| formula | system | functional | remark | result |
|---|---|---|---|---|
| one molecule of H<sub>2</sub>S on a suspended monolayer h-BN membrane lacking one nitrogen atom and the three atoms bonded to it (all 6 pore-rim atoms replaced by oxygen) | - | transition-state theory on rev-vdW-DF2 on r2SCAN+rVV10 geometries | not checked against measurements; rough, by a factor of ten or more; no tunnelling | log10 of the crossing frequency in s⁻¹ through a single pore from the gas at 1 bar, 25 °C -34.6; log10 of the crossing frequency in s⁻¹ through a single pore from the gas at 1 bar, 400 °C -12.9 |
| one He atom on free-standing graphene with a six-atom hole (one ring) whose 6 rim atoms are replaced by N | - | transition-state theory on HSE06-D3(BJ) on r2SCAN+rVV10 geometries | not checked against measurements; rough, by a factor of ten or more; no tunnelling | log10 of the crossing frequency in s⁻¹ through a single pore from the gas at 1 bar, 25 °C 6.4; log10 of the crossing frequency in s⁻¹ through a single pore from the gas at 1 bar, 400 °C 7.1 |
| one H2 molecule on free-standing graphene with a divacancy whose 4 rim atoms are replaced by O | - | transition-state theory on rev-vdW-DF2 on r2SCAN+rVV10 geometries | not checked against measurements; rough, by a factor of ten or more; no tunnelling | log10 of the crossing frequency in s⁻¹ through a single pore from the gas at 1 bar, 25 °C -32.8; log10 of the crossing frequency in s⁻¹ through a single pore from the gas at 1 bar, 400 °C -10.8 |
| one Ne atom on free-standing graphene with a six-atom hole (one ring) whose 6 rim atoms each carry one H | - | transition-state theory on r2SCAN+rVV10 | not checked against measurements; rough, by a factor of ten or more; no tunnelling | log10 of the crossing frequency in s⁻¹ through a single pore from the gas at 1 bar, 25 °C -6.2; decadic logarithm of the pre-exponential factor for sheet penetration (s⁻¹ per opening, free-gas reference at 1 bar, 25 °C) 5.9; log10 of the crossing frequency in s⁻¹ through a single pore from the gas at 1 bar, 400 °C 0.8; decadic logarithm of the pre-exponential factor for sheet penetration (s⁻¹ per opening, free-gas reference at 1 bar, 400 °C) 6.2 |
| one He atom on free-standing monolayer h-BN with a single N vacancy | the relaxed defect's two sides differ, and one is called the upper | transition-state theory on RPBE-D3(0) on r2SCAN+rVV10 geometries | not checked against measurements; rough, by a factor of ten or more; no tunnelling | log10 of the crossing frequency in s⁻¹ through a single pore from the gas at 1 bar, 25 °C -56.3; log10 of the crossing frequency in s⁻¹ through a single pore from the gas at 1 bar, 400 °C -21.2 |